First-principles data

## HfNb3Ru2N6 [P3m1]
HSE results
volume: 10.7 Å³ per atom

## VGeO4 [I-4], -3% uniaxial strain along [001]
GGA-PBEsol results
volume: 18.2 Å³ per atom

## YCoIrGe₂ [I-4m2, tetragonal]
HISS results
volume: 16.4 Å³ per atom

## TaNbCo₆ [Fm-3m, cubic], (110)-plane biaxial strain: +3%
HSE results
volume: 12.0 Å³ per atom

## K₂NaLiCu₄Se₄ [C2/m, monoclinic]
HISS results
volume: 21.3 Å³ per atom

## CdGaAsSe [R3m, rhombohedral]
r²SCAN results
volume: 25.5 Å³ per atom

## BaScAgTeSe₂ [Cmc2₁, orthorhombic]
r²SCAN results
volume: 27.5 Å³ per atom

## InAl₂P₂Sb [Cm, monoclinic]
r²SCAN results
volume: 24.9 Å³ per atom